Calculated properties

compound  symmetry  method  calculated bandgap energy [eV]
RhTeBr  P3m1  DD-RSH-CAM  1.45